First-principles data

compound & system & theory & remark & result \\
\hline
amorphous In-Ga-Zn-O (In:Ga:Zn = 1:3:2) & O atom (bonded to 2 Ga and 1 Zn; 2.86 Å from the defect) at interstitial H (charge +1; as a hydroxyl; nearest metals Ga at 2.5 Å, In at 2.6 Å, Zn at 2.7 Å, Ga at 2.9 Å and Ga at 3.3 Å) & HSE06 on r²SCAN geometries & such values missed their lab check; a learned potential made the glass & quadrupole coupling C_Q of ¹⁷O 6.15 MHz \\
amorphous In-Ga-Zn-O (In:Ga:Zn = 5:1:6) & O atom (bonded to 2 In and 2 Zn; 3.21 Å from the defect) at an O vacancy holding one H (charge +1; as H on metal; the missing O was bonded to 2 In and 2 Zn; nearest metals Zn at 2.0 Å, In at 2.3 Å, Zn at 2.4 Å, In at 2.5 Å and Zn at 2.9 Å) & DFT (r2SCAN) & such values missed their lab check; a learned potential made the glass & quadrupole coupling C_Q of ¹⁷O 2.96 MHz; field-gradient asymmetry η 0.86 \\
amorphous InGaZnO$_4$ & O atom (bonded to 1 In and 3 Zn; 3.22 Å from the defect) at interstitial H (charge +1; as a hydroxyl; nearest metals Ga at 2.5 Å, Zn at 2.5 Å, Zn at 2.7 Å, Ga at 2.7 Å and Ga at 2.8 Å) & DFT (r2SCAN) & such values missed their lab check; a learned potential made the glass; includes a lasting rearrangement of the glass & quadrupole coupling C_Q of ¹⁷O -2.70 MHz; field-gradient asymmetry η 0.58 \\
amorphous ternary oxide containing indium and zinc in a mole ratio of 1 to 2 & O atom (bonded to 2 In and 2 Zn; 2.49 Å from the defect) at an O vacancy holding two H (charge 0; as two H on metals; the missing O was bonded to 4 In; nearest metals In at 2.3 Å, In at 2.6 Å, In at 2.6 Å, In at 2.8 Å and Zn at 3.0 Å) & LAK on r²SCAN geometries & such values missed their lab check; a learned potential made the glass & quadrupole coupling C_Q of ¹⁷O 2.74 MHz \\
amorphous In-Ga-Zn oxide (In:Ga:Zn = 2:1:1) & O atom (bonded to 1 In, 1 Ga and 1 Zn; 2.93 Å from the defect) at interstitial H (charge -1; as H on metal; nearest metals Ga at 1.8 Å, In at 2.0 Å, Zn at 2.5 Å, In at 3.1 Å and Ga at 3.2 Å) & DFT (r2SCAN) & such values missed their lab check; a learned potential made the glass; usually not the lowest form at this charge; the sign means little, as η is near 1 & quadrupole coupling C_Q of ¹⁷O 4.32 MHz; field-gradient asymmetry η 0.90 \\
amorphous In-Ga-Zn-O (In:Ga:Zn = 3:1:1) & O atom (bonded to 4 In; 3.49 Å from the defect) at an O vacancy holding two H (charge +2; as one H on metal and a hydroxyl; the missing O was bonded to 3 In; nearest metals In at 1.8 Å, In at 2.5 Å, In at 2.7 Å, Zn at 3.3 Å and In at 3.5 Å) & HSE06 on r²SCAN geometries & such values missed their lab check; a learned potential made the glass & quadrupole coupling C_Q of ¹⁷O -2.58 MHz \\
amorphous In-Ga oxide (In:Ga = 1:2) & O atom (of a hydroxyl; neighbours Ga at 2.08 Å (which has 6 O), Ga at 2.09 Å (6 O), In at 2.26 Å (4 O); H at 0.969 Å; 0.97 Å from the defect) at interstitial H (charge -1; as a hydroxyl; nearest metals Ga at 2.3 Å, Ga at 2.5 Å, In at 2.7 Å, Ga at 2.9 Å and In at 3.1 Å) & LAK on r²SCAN geometries & such values missed their lab check; a learned potential made the glass; metals trap two of the electrons, and in HSE06 such forms are almost never as stable as charge +1 & quadrupole coupling C_Q of ¹⁷O -6.70 MHz; field-gradient asymmetry η 0.20 \\
amorphous In-Ga-Zn-O (In:Ga:Zn = 2:1:2) & O atom (bonded to 2 In, 1 Ga and 1 Zn; 2.76 Å from the defect) at an O vacancy (charge 0; the missing O was bonded to 2 Ga and 1 Zn; nearest metals Ga at 1.4 Å, Ga at 1.7 Å, Zn at 2.0 Å, Zn at 3.0 Å and In at 3.2 Å) & LAK on r²SCAN geometries & such values missed their lab check; a learned potential made the glass & quadrupole coupling C_Q of ¹⁷O -2.46 MHz \\